Experiment gives unstrained SiC (α, P63mc) a hole mass of 1 m_e (weighted average). Calculations on 8H-silicon carbide (-0.8% biaxial strain in the (11-20) plane) with PBEsol yield a hole mass (harmonic mean over directions) of 0.600 m_e, an energy relative to the unstrained cell of 2.663 meV/atom and a mean in-plane stress, positive in tension of -4.449 GPa.